DFT results

HSE06 (partly with r2SCAN force constants) + T-matrix and Boltzmann transport predicts that As on O's site in monoclinic ZrO2 (P21/c) (threefold O site, charge +5, As relaxed off the site, like an interstitial beside a vacancy, no free-carrier scattering, 1e20 defects/cm³, averaged over directions) (remark: the same calculation in r2SCAN missed its lab check on dopants that give free carriers; the defect's scattering is probably a little low; the host's anharmonic force constants fit less well than usual) has a lattice thermal conductivity κ$_L$ at 300 K for a boundary mean free path of 20 nm of 3.91 W/(m K), a lattice thermal conductivity κ$_L$ at 300 K for a boundary mean free path of 100 nm of 5.17 W/(m K) and a lattice thermal conductivity κ$_L$ at 300 K for a boundary mean free path of 1000 nm of 6.56 W/(m K).
r²SCAN predicts that an O atom (bonded to 2 In and 2 Zn; 2.68 Å from the defect) at interstitial H (charge -1; as a hydroxyl; nearest metals Ga at 2.4 Å, In at 2.4 Å, Ga at 2.5 Å, Zn at 2.6 Å and Ga at 2.7 Å) in non-crystalline In–Ga–Zn oxide with [In]:[Ga]:[Zn] = 1:4:1 (remark: such values missed their lab check; a learned potential made the glass; metals trap two of the electrons, and in HSE06 such forms are almost never as stable as charge +1) has a ¹⁷O C_Q of 2.04 MHz and a quadrupolar asymmetry of 0.60.
rev-vdW-DF2 gives MoO$_2$I$_2$* dissociation to MoO$_2$I* + I* on H/Mo(110) with 10.7 H atoms/nm² (periodic surface cell of 1.12 square nanometres) (remark: this method missed its lab check on clean surfaces' barriers; it may split as it lands) a transition-state energy relative to the adsorbed reactant of 0.10 eV.
RPBE + harmonic transition-state theory on rescaled rev-vdW-DF2 geometries and vibrations predicts that inward diffusion of F at the Co/Si-terminated CoSi2(110) surface (the most weakly bound atom of an adsorbed layer of 4.9 F atoms/nm² (4 per cell), with the others left on the surface, from its most stable site on the surface to that up to 2.15 Å deep) (remark: not checked against measurements) has a log10 k (k in s⁻¹) at 200 °C of -32.7, a log10 k (k in s⁻¹) at 300 °C of -24.8 and a log10 k (k in s⁻¹) at 400 °C of -19.3.
HSE06 on r2SCAN geometries predicts that a Zn atom (bonded to 4 O; 4.00 Å from the defect) at an O vacancy holding one H (charge +1; as H on metal; the missing O was bonded to 4 In; nearest metals In at 2.1 Å, In at 2.2 Å, In at 2.4 Å, In at 2.8 Å and Zn at 3.7 Å) in In-Zn-O in the amorphous phase (In:Zn at. ratio 2:1) (remark: such values missed their lab check; a learned potential made the glass; the structure isn't a minimum in HSE06) has a C_Q (e²qQ/h) of ⁶⁷Zn of 21.8 MHz.
HSE06 predicts that interstitial Si near the interface of HfO2/SiO2 on Si(001) (2.2 Å into the amorphous SiO2 from interface 2, the first interface of SiO2 with HfO2, bonded to 4 O at charge +2, bonded to 2 O at charge 0) (remark: one site in one model; includes a wider rearrangement of the stack; the defect moves or rebonds away from this site; not converged with the cell's size; its depth differs with its charge; this method missed its lab check) has an effective electron correlation energy, U_eff, of the defect in charge state +1 of -1.14 eV.
r2SCAN on HSE06 geometries predicts that a B$_\text{Al}$-N$_\text{i}$ pair in aluminum nitride (charge 0, spin 1/2, about Cs symmetry, nucleus: B with 4 N at 1.51 to 1.64 Å, part of the defect, 1.51 Å from the atom with the most spin) (remark: in a test radical the isotropic part was over 25% off the all-electron value) has a ¹¹B Fermi contact term A$_{iso}$ of -21.5 MHz and a b(¹¹B) (A∥ = a + 2b) of 2.36 MHz.
r²SCAN predicts that an O atom (bonded to 2 In and 1 Zn; to 2 In and 2 Zn without the defect; 2.77 Å from the defect) at interstitial H (charge +1; as a hydroxyl; nearest metals Zn at 2.4 Å, Zn at 2.5 Å, Zn at 2.5 Å, In at 2.6 Å and In at 2.7 Å) in non-crystalline In–Ga–Zn oxide with [In]:[Ga]:[Zn] = 5:1:3 (remark: such values missed their lab check; a learned potential made the glass; the structure isn't a minimum in HSE06; includes a lasting rearrangement of the glass) has a ¹⁷O C_Q of 4.35 MHz and a quadrupolar asymmetry of 0.65.